r²SCAN+rVV10 predicts that an MFM capacitor at V = 0 (film: Pca21 Hf$_{0.5}$Zr$_{0.5}$O$_{2}$ (111), both electrodes: Ru (0001)) (6 cation planes thick, ordered alloy, hcp Ru strained to fit the film, abrupt single-domain model, polarization counted from cubic fluorite, with 1/2 O removed and 1/2 N added for each outermost cation at its top interface, polarized away from the top interface, at the interface that the polarization points away from) (remark: not checked against measurements) has an area-normalised count of contacts from film hafnium to electrode ruthenium of 15.5 per nm², a min. contact length (film Hf to electrode Ru) of 2.79 Å, an average Hf(film)–Ru(electrode) contact distance of 3.28 Å, an area-normalised count of contacts from film zirconium to electrode ruthenium of 15.5 per nm², a min. contact length (film Zr to electrode Ru) of 2.94 Å and an average Zr(film)–Ru(electrode) contact distance of 3.34 Å.